{"formula": "monoclinic C10H10CdCl4N2", "sg": "#15", "xc": "r2SCAN+rVV10", "E above hull [meV atom⁻¹]": 182, "cohesive energy (E_coh) [eV/atom]": 4.64, "density ρ [g/cm³]": 2.21}
{"formula": "monoclinic O6 Sb1 Sr2 Yb1", "sg": "#14", "xc": "r2SCAN meta-GGA", "m_e* along b [mₑ]": 15}
{"formula": "orthorhombic K4 P2 S9 V1", "sg": "#33", "xc": "r2SCAN+rVV10", "conduction-band effective mass [mₑ]": 16.00}
{"formula": "monoclinic La3 Sb4 Sc1", "sg": "#13", "xc": "r2SCAN+rVV10", "theoretical bandgap [eV]": 0.00}
{"formula": "monoclinic La2 Pm1 Rb3 Se6", "sg": "#12", "xc": "HSE06 hybrid DFT", "remark": "4f levels left out", "theoretical smallest valence-to-conduction band separation at the same k-point [eV]": 3.17}
{"formula": "monoclinic C2 K1 O6 Pb1", "sg": "#15", "xc": "r2SCAN meta-GGA", "first-neighbor distance r(C–O) [Å]": 1.27, "first-neighbor distance r(Pb–O) [Å]": 2.36, "first-neighbor distance r(K–O) [Å]": 2.75}
{"formula": "AgAlSnTe4", "sg": "I-4", "xc": "r2SCAN+rVV10", "E above hull [meV atom⁻¹]": 8, "cohesive energy (E_coh) [eV/atom]": 3.22, "density ρ [g/cm³]": 5.50, "ΔE_f with SOC [eV/atom]": -0.297}
{"formula": "MoNiB2", "sg": "P21/m", "xc": "r2SCAN meta-GGA", "unscreened intraband plasma energy [eV]": 4.10, "unscreened plasma energy (minimum over polarisation directions) [eV]": 3.34, "lowest plasmon frequency [eV]": 22.95, "α_s (opaque sample) [%]": 44, "visible transmittance T_vis at a film thickness of 10 nm [%]": 21, "bandwidth of hyperbolic dispersion [eV]": 0.00}
{"formula": "tetragonal Au1 Cu2 Pt5 Y2", "sg": "#127", "xc": "r2SCAN meta-GGA", "main component V_zz of the EFG tensor at Y [×10²¹ V/m²]": -3.27, "Y quadrupolar asymmetry parameter η_Q": 0.82, "main component V_zz of the EFG tensor at Cu [×10²¹ V/m²]": -6.45, "Cu quadrupolar asymmetry parameter η_Q": 0.45, "magnitude of the Cu quadrupole coupling constant [MHz]": 34.3, "highest-frequency Cu NQR line [MHz]": 17.7}
{"formula": "orthorhombic Ir1 Pd2 Se2", "sg": "#72", "xc": "r2SCAN meta-GGA", "total DOS at the Fermi energy calculated with SOC [per eV per atom]": 0.38}
{"formula": "BaMgBiSb", "sg": "I4/mmm", "xc": "r2SCAN+rVV10", "reflectance (λ = 450 nm) [%]": 33, "reflectance (λ = 550 nm) [%]": 26, "reflectance (λ = 633 nm) [%]": 19, "reflectance (λ = 650 nm) [%]": 18}
{"formula": "orthorhombic Ga6 La1 Mg1", "sg": "#25", "xc": "r2SCAN meta-GGA", "shortest Ga–Ga distance [Å]": 2.65, "first-neighbor distance r(Mg–Ga) [Å]": 2.85, "first-neighbor distance r(La–Ga) [Å]": 3.20}
{"formula": "triclinic Mo1 O24 P6 V3", "sg": "#1", "xc": "r2SCAN+U", "E_f [eV/atom]": -2.38}
{"formula": "trigonal Br9 Cs3 Ge2 Pb1", "sg": "#164", "xc": "r2SCAN+rVV10", "⟨q_Bader⟩(Cs) [e]": 0.87, "⟨q_Bader⟩(Pb) [e]": 1.16, "⟨q_Bader⟩(Ge) [e]": 1.01, "⟨q_Bader⟩(Br) [e]": -0.64}
{"formula": "triclinic Br1 Cl2 V1", "sg": "#2", "xc": "r2SCAN+U+rVV10", "DOS effective mass m_d* of the conduction band [mₑ]": 27, "effective density of states in the conduction band at 300 K [per cm³]": 3.5e+21, "energy offset of the next same-spin conduction band [eV]": 0.00, "effective hole mass [mₑ]": 5.1, "m_h* (DOS) [mₑ]": 8.3, "effective valence band density of states (300 K) [per cm³]": 6e+20}
{"formula": "NaTlTiO3", "sg": "C2/c", "xc": "r2SCAN meta-GGA", "main component V_zz of the EFG tensor at Na [×10²¹ V/m²]": -0.68, "Na quadrupolar asymmetry parameter η_Q": 0.11, "magnitude of the Na quadrupole coupling constant [MHz]": 1.72, "highest-frequency Na NQR line [MHz]": 0.860, "main component V_zz of the EFG tensor at Tl [×10²¹ V/m²]": 12.3, "Tl quadrupolar asymmetry parameter η_Q": 0.68}